First-principles data

We ran DFT (PBEsol) on LiAsSe<sub>2</sub> [C2/m, No. 12] (started as C2/m) and found that its shortest interatomic distance involving Li is 2.705 Å. When LiPSe2 [C2/m] is calculated with DFT (PBE), the shortest interatomic distance involving Li is 2.763 Å.